crystal; system; method; remark; common logarithm of the net per-site reaction rate in s⁻¹ at 150 °C, competition from other reactions ignored; common logarithm of the net per-site reaction rate in s⁻¹ at 250 °C, competition from other reactions ignored; common logarithm of the net per-site reaction rate in s⁻¹ at 350 °C, competition from other reactions ignored
amorphous HfO2 with 6.7 OH per nm²; "reaction O-H* + HfCl4 → O-HfCl3* + HCl at a full inhibitor layer of butanoic acid (bound by nPrCOOH + OH* → C4H7O2* + H2O; 5.0 per nm²), 1.19 nm² cell, gas at 10 Pa"; transition-state theory on r²SCAN+rVV10; "not checked against measurements; a lower path may exist; from a constrained structure, not a true saddle; one patch of a glass that a learned potential made; the final products' energy is unknown; with estimated vibrations"; -31.5; -25.7; -21.8